Calculated properties

crystal & theory & activation barrier from the adsorbed reactant [eV] \\
\hline
bond scission of adsorbed CCOH that gives CCO* and H* on ruthenium (10-11) & RPBE//rev-vdW-DF2 & 1.15 \\